First-principles data

Q: What does TASK give for trigonal CdMg5S4Te2 [P3m1]?
A: The mean electron effective mass is 0.37 m_e.

Q: What does SOGGA give for PbFCl-type lanthanum fluoride selenide?
A: The mean electron effective mass is 0.41 m_e.

Q: What does r2SCAN give for tetragonal magnesium boron nitride [P4/mmm]?
A: The mean electron effective mass is 0.30 m_e.

Q: What does v2-sregTM give for monoclinic Ca4CdCuO6 [C2/m]?
A: The mean electron effective mass is 2.00 m_e.

Q: What does PBEsol give for trigonal Mg3HgO4 [P3m1] (remark: doubtful: the gap is so narrow that the bands may be inverted)?
A: The mean electron effective mass is 0.20 m_e.

Task: estimate the r2SCAN result for tetragonal Cs2SCl4Br2 [I4/mmm].
Answer: mean electron effective mass 0.60 m_e

Q: What does optB88-vdW give for tetragonal CaCu2SiTe4 [I-42m]?
A: The mean electron effective mass is 0.58 m_e.

Q: What does GLLB-SC give for BeZn3S4 [P-43m]?
A: The mean electron effective mass is 0.25 m_e.

Q: What does HSE06 give for rhombohedral Cd4Hg3S6Se [R3m]?
A: The mean electron effective mass is 0.09 m_e.

Task: estimate the r2SCAN result for trigonal Mg3Zn3S5Se [P3m1].
Answer: mean electron effective mass 0.21 m_e

Q: What does PBEsol give for tetragonal Li2CaSiSe4 [I-4]?
A: The mean electron effective mass is 0.68 m_e.

Task: estimate the PBEsol result for tetragonal Ca2PtH4 [I4/mmm] (remark: doubtful: the gap is so narrow that the bands may be inverted).
Answer: mean electron effective mass 0.15 m_e